Simulation summary

compound, symmetry, functional, lightness (L*), color coordinate a*, CIELAB b*, C* (CIELAB color)
tetragonal GaZrSe, "I4/mmm, tetragonal", DFT-r2SCAN, 72, 1, 2, 3